When a neutral Cu vacancy (next to 6 In and 3 Sc) in ScCuIn in P31m (27-atom cell) is calculated with DFT-r2SCAN, the density of states within about 0.4 eV of the Fermi level is 0.488 states/eV per atom.

When the (0001) surface of hexagonal CrPt3 in P63/mmc (film thickness 11.2 Å) is calculated with PBEsol+DMFT, the largest lasting moment of a d shell in the paramagnet is 4.200 μB and the largest instantaneous moment of a d shell is 4.309 μB.

We ran DFT-PBEsol on the (010) surface of orthorhombic Fe4Ni5 in Immm (film thickness 13.2 Å) and found that its density of states within about 0.2 eV of the Fermi level is 1.022 states/eV per atom, its spin polarisation near the Fermi level is -68.29 % and its largest spin moment on one atom is 2.892 μB.

We ran DFT-PBEsol on the (010) surface of orthorhombic La3AuAg3 in Imm2 (film thickness 9.4 Å) and found that its work function is 3.34 eV.

When As on the Se site (As_Se) in chalcopyrite CuInSe2 in I-42d (1 out of 16) is calculated with r2SCAN+D3(BJ), the computed gap between filled and empty levels is 0.000 eV.

When rhombohedral ErOF is calculated with DFT-HSE06, the computed band gap is 6.14 eV.

When Ta3Mo in C2/m is calculated with DFT-r2SCAN, the density of states within about 0.2 eV of the Fermi level is 0.953 states/eV per atom.

We ran DFT-r2SCAN on a neutral vacancy on the N sublattice (V_N) (site 1 of 8) in monoclinic Y3Sc5N8 in Pm (32-atom host supercell) and found that its mean outward shift of the defect site's first shell of neighbours is 0.084 Å and its largest shift of a host atom is 0.094 Å.

When Cd on the Sn site (Cd_Sn) in hexagonal Ti3Sn (1 out of 6) is calculated with DFT-r2SCAN, the lattice constant a is 5.887 Å, the lattice constant c is 4.755 Å, the mean distance from the doped site to its 12 nearest neighbours is 2.941 Å and the change in volume per atom is -0.080 %.

We ran DFT-r2SCAN on the (110) surface of tetragonal Fe5Sb4 in I4/m (film thickness 6.5 Å) and found that its net magnetic moment is 1.32 μB/atom.

We ran DFT-HSE06 on a (110) surface slab of K2NiO2 (slab thickness of about 11 Å) and found that its electron affinity is 1.37 eV.

We ran DFT-PBEsol on a (010) surface slab of Ca3Pd (approximately 10 Å thick, with La on the outermost Ca sites) and found that its computed band gap is 0.00 eV.